Computed values

At the evGW0@r2SCAN level, Zn2Si2PAs3 (space group C2) (+3% biaxial strain in the (001) plane, other dimensions held) shows a computed smallest valence-to-conduction band gap at the same k-point of 1.815 eV. At the DFT (r2SCAN) level, In₂RuFeSc₂ (space group #38) (uniaxial strain ∥ [100]: +2.4%) shows a computed smallest valence-to-conduction band gap at the same k-point of 0.348 eV.